According to r²SCAN, orthorhombic germania (GeO2) in Ama2 has a one-dimensional rms displacement of Ge atoms at 0 K of 0.039 Å and a one-dimensional rms displacement of O atoms at 0 K of 0.064 Å.

According to r2SCAN+rVV10 shifted to the HSE06 gap, monoclinic Cs2MgPu2S6 in C2/m has a coefficient of direct absorption for 589 nm light of 12 per μm.

According to r2SCAN with HSE06 band edges, Ti replacing Ta (Ti_{Ta}) in wolframite-type scandium tantalate (in the growth that favours it most) (remark: further charges may be stable) has a defect formation energy at the valence band maximum (q = +3) of -0.76 eV and a defect formation energy at the valence band maximum (q = +2) of 0.02 eV.

At the r²SCAN level, monoclinic Sc3Au2Zn4 in C2/m shows a main component V_zz of the EFG tensor at Au of 35.1 ×10²¹ V/m², an Au quadrupolar asymmetry parameter η_Q of 0.09, a magnitude of C_Q(Au) of 464 MHz and a highest Au NQR frequency of 232 MHz.

At the r2SCAN with spin–orbit coupling level, orthorhombic WMnCoIr in Pmmm shows an orbital moment μ_L of W for b-axis magnetisation of -0.023 μ_B, an orbital moment μ_L of Ir for b-axis magnetisation of 0.027 μ_B and a m_L(W) with spins along the c direction of -0.026 μ_B.

According to r2SCAN+U, a randomly mixed alloy of (FexGa1−x)2O3 (x = 0.25) in R-3c has a net magnetic spin moment μ_spin of 0.00 Bohr magnetons per atom.

At the r²SCAN level, orthorhombic Cu2CdSnSe2S2 in Fmm2 shows a one-dimensional rms displacement of Cu atoms at 0 K of 0.055 Å, a one-dimensional rms displacement of Cd atoms at 0 K of 0.046 Å, a one-dimensional rms displacement of Sn atoms at 0 K of 0.039 Å, a one-dimensional rms displacement of Se atoms at 0 K of 0.044 Å and a one-dimensional rms displacement of S atoms at 0 K of 0.052 Å.

At the r2SCAN with HSE06 band edges level, Ca on Zr's site in Ca3ZrSi2O9 in P21/c (in the growth that favours it most) shows a defect formation energy at the valence band maximum (q = +1) of 2.15 eV.

According to r2SCAN+rVV10, Ba2CoIr in R3m has a main component V_zz of the EFG tensor at Ir of 10.4 ×10²¹ V/m² and an Ir quadrupolar asymmetry parameter η_Q of 0.00.

At the r²SCAN level, tetragonal YFeRuGe2 in I-4m2 shows a T_CW of -521 K.

At the r2SCAN+rVV10 level, LiTl3Np2S6 in C2/m shows a per-atom electron population of the occupied Tl(6s) states of 1.9, a band center ε_6s − E_VBM of occupied Tl states of -4.11 eV, a per-atom electron population of the occupied Tl(6p) states of 0.9, a per-atom electron population of the occupied Np(6d) states of 2.3, a per-atom electron population of the occupied Np(5f) states of 3.9 and a band center ε_5f − E_VBM of occupied Np states of -0.76 eV.

At the r²SCAN level, monoclinic Ti2RhPt in C2/m shows a main component V_zz of the EFG tensor at Pt of -3.20 ×10²¹ V/m² and a Pt quadrupolar asymmetry parameter η_Q of 0.77.